Computed values

At the PBE+U level, MnLiK2F6 [Fm-3m] shows a total magnetic moment per atom of 0.40 μB/atom.
At the DFT (PBEsol) level, CoCuPt [F-43m] shows a total magnetic moment per atom of 0.77 μB/atom.
At the DFT (PBE) level, VW4N5 [I4/m] (at 3 GPa) shows a total magnetic moment per atom of 0.22 μB/atom.
At the PBE0 level, FeLa2NaO6 [R-3] shows a total magnetic moment per atom of 0.30 μB/atom.
At the DFT (PBEsol) level, GeNiSi [F-43m] (on the lattice of PtNiSi) shows a total magnetic moment per atom of 0.00 μB/atom.
At the DFT (PBE) level, Fe3La4Sb8 [P-4m2] shows a total magnetic moment per atom of 0.21 μB/atom.
According to rev-vdW-DF2, WCrSb2Cl2 [P-6m2] has a total magnetic moment per atom of 0.67 μB/atom.
At the PBEsol0 level, Sr2GeMnO6 [P-3m1] (at 1.5 GPa) (remark: not the ground state) shows a total magnetic moment per atom of 0.30 μB/atom.
At the DFT (PBE) level, Fe3Co3Zn2C2 [P4mm] shows a total magnetic moment per atom of 0.52 μB/atom.
According to LAK, VTiO4 [I-4m2] (at 8 GPa) has a total magnetic moment per atom of 0.17 μB/atom.
According to DFT (PBEsol), dhcp Co [P63/mmc] has a total magnetic moment per atom of 1.58 μB/atom. When Co (α) is measured, the saturation moment per atom is 1.71 μB.
According to DFT (r2SCAN), V2Na5O6 [P-31m] has a total magnetic moment per atom of 0.23 μB/atom.
At the PBE+U level, NiO [Fm-3m] (+2.4% biaxial strain in the (001) plane, other dimensions held) (remark: not the ground state; doubtful) shows a total magnetic moment per atom of 1.00 μB/atom.
At the DFT (PBE) level, NiMnP [P-62m] (-3.6% biaxial strain in the (0001) plane, other dimensions held) shows a total magnetic moment per atom of 0.69 μB/atom.
According to DFT (PBEsol), NiAs-type CrTe [P6_3/mmc] (-1% biaxial strain in the (0001) plane) (remark: not the ground state) has a total magnetic moment per atom of 0.00 μB/atom. When unstrained CrTe (P63/mmc) is measured, the saturation moment per atom is 1.25 μB.
At the DFT (r2SCAN) level, FeCdO2 [P4/mmm] shows a total magnetic moment per atom of 0.92 μB/atom.
According to hybrid DFT (HSE06), W2NiLi2O8 [P-1] has a total magnetic moment per atom of 0.15 μB/atom.
At the DFT (PBEsol) level, Zr4Cr3N7 [C2/m] (-3% uniaxial strain along [100]) shows a total magnetic moment per atom of 0.49 μB/atom.
According to DFT (PBE), PtMn3F8 [P-42m] has a total magnetic moment per atom of 0.25 μB/atom.
According to DFT-LDA, Co2CuGe2 [Pmma] has a total magnetic moment per atom of 0.01 μB/atom.
At the DFT (r2SCAN) level, NiLi3Na3O4 [P6_3mc] shows a total magnetic moment per atom of 0.18 μB/atom.
According to WC, CuCdO2 [R3m] (-0.5% uniaxial strain along [0001]) has a total magnetic moment per atom of 0.00 μB/atom.
At the DFT-LDA level, MnCdSe2 [Cm] (+1.6% biaxial strain in the (010) plane) shows a total magnetic moment per atom of 0.00 μB/atom.
According to DFT (PBE), MnS [Fm-3m] (remark: not the ground state) has a total magnetic moment per atom of 2.40 μB/atom.